Simulation summary

We ran r2SCAN+rVV10 on an individual S atom on the (111) surface of Au and found that its distance to the closest Au atom at the transition state for the easiest surface hop is 2.35 Å, its height h at the TS of the most favorable hop, above the top atom of the clean surface is 1.64 Å, its net atomic charge from Bader analysis at the saddle of the easiest hop is -0.34 e and its Hirshfeld spin moment (absolute value) of the diffusing adatom at the top of the lowest hopping barrier is 0.00 μ_B.